First-principles data

compound & space group & functional & computed energy gap [eV] & measured \\
\hline
calomel (dimercury dichloride) & - & HSE06 & 3.31 & band gap 3.5 eV \\
monoclinic Bi2PbF8 & C2/m, monoclinic & HSE06 & 5.74 & - \\
monoclinic C6H4AgN3O3 & P21/c, monoclinic & HSE06 & 3.69 & - \\
La3YN4 & P2/c & HSE06 & 0.86 & - \\
monoclinic GaSr2GeN & P21/m, monoclinic & GW (G₀W₀@HSE06) & 0.84 & - \\
monoclinic Sn2Au3Ag2 & C2/m, monoclinic & r2SCAN & 0.00 & - \\
orthorhombic MgRb2Se2 & Ibam, orthorhombic & HSE06 & 3.24 & - \\
rhombohedral Ag3Mg2Sc2 & R-3m, rhombohedral & r2SCAN & 0.00 & - \\